Simulation summary

Calculations on cubic ZnCu6O8 (space group Fm-3m) (uniaxially strained by -1.5% along [111]) with GGA-PBEsol yield an atomic volume of 12 Å^3/atom. With DFT-LDA, we obtain for bromoform (CHBr3) (space group P63) an atomic volume of 21 Å^3/atom.